First-principles data

According to DFT (r2SCAN), the (100) surface of BiSbSe3 (Pnma) (thickness t = 11.6 Å) has an electron affinity χ of 4.33 eV.
According to DFT-PBEsol, HfGeSi2N4O2 (P1) has a computed band gap of 3.62 eV.
At the PET-MAD-S 1.6 (machine-learned potential) level, Mg2SiGeN4 (Pc) shows a B_0 of 167 GPa.
According to r2SCAN+D4, an atomically thin sheet of Sb2Se2Te (R-3m) (2-layer-thick film) has an electron affinity χ of 4.64 eV.
According to DFT-PBE, SnZrHf2O8 (I-42m) has an E_form of -2.99 eV/atom.
At the DFT-PBEsol level, a (110)-cut slab of AlIr (approximately 11 Å thick, with Ga on the outermost Al sites) shows a mean nearest-neighbor separation of 2.544 angstrom, a thickness t measured between outermost atomic centres of 8.914 angstrom and a nearest-neighbour separation between a substitutional atom and the host film of 2.610 angstrom.
At the DFT (LDA) level, a neutral As-on-In antisite (next to 1 As and 3 Sb) in In2AlAsSb2 (P3m1) (under +2% of biaxial strain in the (0001) plane (on the ordered crystal's own axes), 24-atom cell, from the pure elements) (remark: doubtful: it includes the strain energy of another functional's geometry) shows a defect formation energy of 1.35 eV.
According to rev-vdW-DF2, the (10-10) surface of NiAs-type VP (P63/mmc) (thickness t = 13.4 Å) has a near-Fermi-level density of states (DOS, window half-width ≈ 0.2 eV) of 0.810 states/eV per atom.
According to PET-OMat-S+D3(BJ) (machine-learned potential), a substitutional Ti impurity at the Y site in Y2MgS4 (I41/amd) (substitution level 1/8) has a ΔE_sub of 2.45 eV.
According to DFT-PBE, the (110) surface of LiBO2 (I-42d) (6.0 Å film) has a mean nearest-neighbor separation of 1.536 angstrom, a height difference between the highest and lowest nuclei in the film of 5.024 angstrom and a shortest interatomic distance of 1.326 angstrom.
At the DFT (r2SCAN) level, Si substituting for B in a sheet of BN (6.25% Si) shows a thickness t measured between outermost atomic centres of 1.129 angstrom, an average bond length at the dopant site (3 nearest neighbors) of 1.702 angstrom and a per-atom area change ΔA/A_0 of 0.942 %.
According to DFT-PBEsol, a substitutional Hf impurity at the Ca site in CaN2 (I4/mmm) (substitution level 1/8) has a lattice constant a of 3.543 angstrom, a unit-cell parameter c of 5.843 angstrom, an average bond length at the dopant site (10 nearest neighbors) of 2.396 angstrom and a ΔV/V (per-atom volumes) of -1.597 %.
According to DFT-PBEsol, YGa2AlN4 (Pm) has an atomic volume of 12.6 Å^3/atom.
According to revPBE, the (100) surface of CoIrGeSi (P21) (thickness t = 9.3 Å) (remark: doubtful: it includes the strain energy of another functional's geometry) has a surface energy per unit area of 1.36 J/m^2.
According to DFT (r2SCAN), AlSc3N4 (Pm-3m) (remark: doubtful: it includes the strain energy of another functional's geometry) has a mixing energy relative to ScN and AlN in the Fm-3m structure of 135.3 meV atom⁻¹.
According to DFT (r2SCAN), the neutral F interstitial in GeSiO4 (C2) (36-site supercell) has a computed widest gap in the density of states around E_F of 3.858 eV and a computed HOMO-LUMO energy gap ΔE_HL of 1.168 eV.
According to PW91, In3AlP2As2 (Pm) (remark: doubtful: it includes the strain energy of another functional's geometry) has a mixing energy relative to In2PAs and Al2PAs in the R3m structure of 24.14 meV atom⁻¹.
According to DFT-PBE, a substitutional Sb impurity at the Si site (site 2 of 7) in SnSi7Ge8 (P1) (substitution level 1/14) has a lattice constant a of 4.058 angstrom, a lattice constant b of 6.962 angstrom, a unit-cell parameter c of 14.05 angstrom, an average bond length at the dopant site (4 nearest neighbors) of 2.684 angstrom and a ΔV/V (per-atom volumes) of 2.430 %.
According to EAM (force field), the (010) surface of FeCo (P21/m) (thickness t = 12.0 Å) has a surface energy per unit area of 1.78 J/m^2.
At the DFT (r2SCAN) level, Al2GaLuO6 (R3) shows a lattice constant a of 5.064 angstrom and a unit-cell parameter c of 13.37 angstrom.
At the SCAN level, Cd substituting for Tl in TlBi2 (P6/mmm) (1 in 12) (remark: doubtful) shows a near-Fermi-level density of states (DOS, window half-width ≈ 0.4 eV) of 0.391 states/eV per atom.
According to DFT-PBEsol, the (100) surface of NiPdGe2 (Pmn21) (thickness t = 5.2 Å) has a near-Fermi-level density of states (DOS, window half-width ≈ 0.2 eV) of 0.433 states/eV per atom.
At the DFT-PBEsol level, ZrHfN2 (P4/mmm) shows a lattice constant a of 3.198 angstrom and a unit-cell parameter c of 4.527 angstrom.
At the DFT (r2SCAN) level, Y2AlSi2 (Immm) shows a near-Fermi-level density of states (DOS, window half-width ≈ 0.2 eV) of 0.442 states/eV per atom.